Calculated properties

crystal & symmetry & system & theory & result \\
\hline
ZrNbS4 & P2/m & - & rVV10 & N(E) within ~0.2 eV of EF 0.450 states/eV per atom \\
orthorhombic Ir2NiPtSi4 & Amm2 & - & LDA & N(E) within ~0.2 eV of EF 0.294 states/eV per atom \\
TaGeAs & P4/nmm & - & vdW-DF3-opt2 & N(E) within ~0.2 eV of EF 0.279 states/eV per atom \\
ZrIr2Co & P4/mmm & -2.4% biaxial strain in the (100) plane & HSE06 & N(E) within ~0.2 eV of EF 0.465 states/eV per atom; avg. Fermi velocity vF 5.944 10⁵ m/s; ΔE vs. the undeformed cell 25.24 meV atom⁻¹; mean in-plane stress (negative in compression) -12.14 GPa \\